Simulation summary

P3Ru [P-1] was studied in DFT (r2SCAN), where its V/N equals 15 Å³/atom.